Sn₄TeS₇ in P3m1, -1.5% biaxial strain in the (0001) plane by r²SCAN+D3(BJ) => lowest zone-center optical phonon frequency (negative if imaginary) 70.88 cm-1
CH3N3O2Se in P-1, at 8 GPa by rVV10 => lowest zone-center optical phonon frequency (negative if imaginary) 58.00 cm-1